Calculated properties

## c-silicon, C on a lattice site next to the Fe interstitial, N↑ − N↓ equivalent to 3 μB at q = +1 and 2 μB at q = 0, higher-lying local minimum at q = +1
r²SCAN results
remark: the pair isn't bound at some charges; such values missed their lab check
relaxation energy (charge +1, from the geometry of charge 0): 0.08 eV
Huang Rhys factor (charge +1, from the geometry of charge 0): 3.8
effective phonon energy (charge +1, along the +1/0 configuration coordinate): 22 meV
relaxation energy (charge 0, from the geometry of charge +1): 0.11 eV
Huang Rhys factor (charge 0, from the geometry of charge +1): 4.4
effective phonon energy (charge 0, along the +1/0 configuration coordinate): 24 meV

## baddeleyite-type hafnium oxide, Ti incorporated on the Hf sublattice next to the N interstitial, N↑ − N↓ equivalent to 0 μB at q = +1 and 1 μB at q = 0, higher-lying local minimum at q = +1
DD-r2SCAN results
remark: a lower electronic state was found; one charge is never the lowest (negative U); such values missed their lab check
relaxation energy (charge +1, from the geometry of charge 0): 1.30 eV
Huang Rhys factor (charge +1, from the geometry of charge 0): 30
effective phonon energy (charge +1, along the +1/0 configuration coordinate): 38 meV
relaxation energy (charge 0, from the geometry of charge +1): 1.34 eV
Huang Rhys factor (charge 0, from the geometry of charge +1): 33
effective phonon energy (charge 0, along the +1/0 configuration coordinate): 36 meV

## alpha-Al2O3 (space group R-3c), C on O's site, net spin 0 μB at charge +4 and 1 μB at charge +3
r²SCAN results
remark: it has rearranged away from the named sites; the same atoms are lower as another defect; an unsure charge correction; such values missed their lab check
relaxation energy (charge +4, from the geometry of charge +3): 1.49 eV
Huang Rhys factor (charge +4, from the geometry of charge +3): 23
effective phonon energy (charge +4, along the +4/+3 configuration coordinate): 56 meV
relaxation energy (charge +3, from the geometry of charge +4): 1.81 eV
Huang Rhys factor (charge +3, from the geometry of charge +4): 27
effective phonon energy (charge +3, along the +4/+3 configuration coordinate): 61 meV